formula	case	theory	remark	share of the named motion in the band [%]
hydroxylated m-HfO2(-111) (per nm²: 2.3 terminal OH, 2.3 μ-OH, 2.3 H2O)	band of the wag of OH2 bonded to Hf (mixed with the rock of OH2 bonded to Hf; bend of OH bonded to two Hf; the lower in wavenumber of 2 such; one mode per cell), supercell cross-section 1.3 nm²	r²SCAN+rVV10	-	30
otherwise H-covered Si(110)	band of the rock of CH3 bonded to Si (mixed with the wag of SiH2 bonded to C and Si; Si-C stretch of CH3 bonded to Si; the lower in wavenumber of 2 such; one mode per cell) at the reacting site after the step SiH3CH3(g) → SiH2CH3* + H* (at two bonded surface atoms (bare Si and bare Si)), 1.3 nm² cell	r²SCAN+rVV10	the product may have lower forms	40
amorphous SiO2 slab bearing 4.1 OH per square nanometer of surface	band of the rock of CH3 bonded to N (mixed with the antisymmetric deformation of CH3 bonded to N; the highest in wavenumber of 3 such; 2 modes per cell) at the reacting site before the step O-H* + O-Hf(C5H5)(NMe2)2* → (O)2Hf(C5H5)(NMe2)* + HNMe2 (earlier: HfCp(NMe2)3 binds at O-H and loses NMe2 as HNMe2), supercell cross-section 1.5 nm²	r²SCAN+rVV10	one small patch, and a learned potential made the glass	65
fully passivated Ge(100)-2×1 with one OH on each dimer atom along one side of the row and one H on each along the other	band of the rock of CH3 bonded to C (mixed with the rock of CH3 bonded to N; the highest in wavenumber of 3 such; 4 modes per cell) at the reacting site after the step O-H* + Hf(NEtMe)4 → O-Hf(NEtMe)3* + HNEtMe, supercell cross-section 1.3 nm²	r²SCAN+rVV10	the product may have lower forms	38
Ru(0001) with no preadsorbed species	band of the skeletal bend at N bonded to two C and two Ru (mixed with the antisymmetric Ru-N stretch of N bonded to two C and two Ru; skeletal bend at Ru bonded to N and 9 Ru; the 2nd highest in wavenumber of 3 such; one mode per cell) at the reacting site before the step NMe2* + H* → HNMe2 (earlier: HNMe2 dissociates at a bond to H), supercell cross-section 1.0 nm²	r²SCAN+rVV10	-	37
hydroxylated α-Al2O3(0001) surface with 15.3 bridging OH groups per nm²	band of the rock of CH3 bonded to Si (mixed with the antisymmetric Si-C stretch of CH3 bonded to Si; the 3rd highest in wavenumber of 3 such; 2 modes per cell) at the reacting site after the step O-H* + SiMe3(NMe2) → O-SiMe3* + HNMe2, supercell cross-section 1.4 nm²	r²SCAN+rVV10	the product may have lower forms	57
(NH2 + H)/AlN(10-10) at full coverage (one NH2 atop each surface Al, one H atop each surface N)	band of the bend of NH bonded to Al and Hf (mixed with the rock of NH2 bonded to Al; the lower in wavenumber of 2 such; one mode per cell) at the reacting site after the step N-H* + Hf(NMe2)4 → N-Hf(NMe2)3* + HNMe2, supercell cross-section 0.9 nm²	r²SCAN+rVV10	noisy force constants; the product may have lower forms	40
β-Si3N4(0001) with 6.0 NH2/nm² and 6.0 NH/nm²	band of the antisymmetric Si-N stretch of NH bonded to two Si (one mode per cell) at the reacting site before the step N-H* + Hf(OMe)4 → N-Hf(OMe)3* + MeOH, supercell cross-section 1.5 nm²	r²SCAN+rVV10	less sure, as it couples to atoms that were held	62
hydroxylated bixbyite-type In2O3(111) (3.4 bridging OH nm⁻²)	band of the skeletal bend at Si bonded to three C and O (mixed with the skeletal bend at In bonded to six O; the lower in wavenumber of 2 such; one mode per cell) at the reacting site after the step O-H* + SiMe3(NMe2) → O-SiMe3* + HNMe2, supercell cross-section 1.8 nm²	r²SCAN+rVV10	noisy force constants; the product may have lower forms; less sure, as it couples to atoms that were held	43
clean Si0.75Ge0.25(001)-2×1	band of the wag of SiH2 bonded to two Si (mixed with the twist of SiH2 bonded to two Si; one mode per cell) at the reacting site after the step Si2H6(g) → Si2H5* + H* (at the two atoms of one dimer (bare Si and bare Si)), supercell cross-section 2.4 nm²	r²SCAN+rVV10	the product may have lower forms	51
Mo(110) with no preadsorbed species	band of the up-and-down vibration of H bonded to three Mo (mixed with the in-plane vibration of H bonded to three Mo; one mode per cell) at the reacting site before the step F* + H* → HF (earlier: HF dissociates at a bond to H), supercell cross-section 1.1 nm²	r²SCAN+rVV10	-	66